{"compound": "initially clean β-Si3N4(10-10) with 2.3 N/nm² replaced by F (3 F per N)", "system": "1.32 nm² cell", "method": "HSE06//r2SCAN+rVV10", "remark": "a rebuilt layer, which a real surface needn't reach", "highest occupied state of the slab's upper half relative to the vacuum level [eV]": -8.04, "LUMO energy of the top half of the slab with respect to the vacuum level [eV]": -2.77}
{"compound": "AlN(10-10), with one F on each top Al and one H on each top N, after replacing 4.3 N per nm² by 3 F each", "system": "0.93 nm² cell", "method": "HSE06//r2SCAN+rVV10", "remark": "a rebuilt layer, which a real surface needn't reach", "highest occupied state of the slab's upper half relative to the vacuum level [eV]": -6.32, "LUMO energy of the top half of the slab with respect to the vacuum level [eV]": -2.04}
{"compound": "rearranged F-containing amorphous HfO2 after adsorption of 0.8 HF/nm²", "system": "1.20 nm² cell", "method": "HSE06//r2SCAN+rVV10", "remark": "one patch of a glass that a learned potential made", "highest occupied state of the slab's upper half relative to the vacuum level [eV]": -8.16, "LUMO energy of the top half of the slab with respect to the vacuum level [eV]": -2.77}
{"compound": "Si(110):H with one H on every top-layer Si atom, after uptake of 3.2 HCl per nm²", "system": "1.25 nm² cell", "method": "HSE06//r2SCAN+rVV10", "remark": "a rebuilt layer, which a real surface needn't reach; r2SCAN+rVV10 missed its lab check on level shifts", "highest occupied state of the slab's upper half relative to the vacuum level [eV]": -5.60, "LUMO energy of the top half of the slab with respect to the vacuum level [eV]": -3.86}
{"compound": "rearranged bare β-Ga2O3(010) after 2-for-1 replacement of oxygen by bromine (5.1 O replaced per nm²)", "system": "1.37 nm² cell", "method": "r2SCAN+rVV10", "remark": "a rebuilt layer, which a real surface needn't reach", "highest occupied state of the slab's upper half relative to the vacuum level [eV]": -7.34, "LUMO energy of the top half of the slab with respect to the vacuum level [eV]": -4.33}